Computed values

| Formula | Space group | Case | Method | Remark | Result |
|---|---|---|---|---|---|
| diamond cubic Si | - | Bi$_{\mathrm{Si}}$–F$_{\mathrm{i}}$ complex | HSE | - | binding energy of the complex (positive = bound) for p-type limit, E$_F$ = E$_v$ -0.48 eV; binding energy of the complex (positive = bound) for E$_F$ = E$_v$ + E$_g$/2 0.41 eV; binding energy of the complex (positive = bound) for n-type limit, E$_F$ = E$_c$ 0.84 eV; binding energy of the complex (positive = bound) for neutral defects 1.51 eV |
| beta-SrCN2 | R-3m | S on N's site, in the growth that favours it most | r2SCAN with HSE06 band edges | - | formation energy (charge +1, Fermi level at VBM) 1.37 eV; formation energy (charge 0, Fermi level at VBM) 4.17 eV; formation energy (charge -1, Fermi level at VBM) 6.51 eV |
| CaMnP2O7 | P-1 | (100) surface, ending in O over O, from the bulk band edges | r2SCAN+U | - | ionisation energy 7.3 eV |
| HoNbO$_4$ | C2/c | (1 1 0) slab, terminated by HoO over O, from the bulk band edges | r²SCAN | 4f levels left out | EA 1.6 eV |
| B$_4$GdRe | Pbam | (0 1 0) slab, terminated by B over B and Gd | r²SCAN | - | change in distance of the outermost B atoms from the slab midplane on relaxation -0.18 Å |
| As$_2$BRb$_3$ | C2/c | (1 1 $\bar{1}$) slab, terminated by Rb over As, from the bulk band edges | r2SCAN+rVV10 | - | EA 1.2 eV |
| LaCrC | P4/nmm | - | r2SCAN+rVV10 | - | layer exfoliation energy 98.8 meV/Å²; E$_{exf}$ per atom 189 meV/atom; exfoliation energy from a more stable stacking 104.0 meV/Å²; density of states D(E$_F$) of the free-standing layer 1.07 per eV per atom; single-layer work function Φ 3.65 eV |
| AsTa$_2$ | Pnnm | (1 0 0) slab, terminated by TaAs over Ta and, on the other side, terminated by 2 As over TaAs | r²SCAN | - | avg. surface energy γ$_s$ 1.70 J/m^2; mean surface stress (f$_{xx}$ + f$_{yy}$)/2 (tension positive) 2.2 N/m |